compound & space group & theory & result \\
\hline
RbAuS & No. 63 & vdW-DF-cx & crystallographic density Dx 5.98 g/cm^3; energy above the convex hull of competing phases -27 meV per atom \\
CaPt3Al2 & No. 191 & PBE & formation energy -1.03 eV atom⁻¹ \\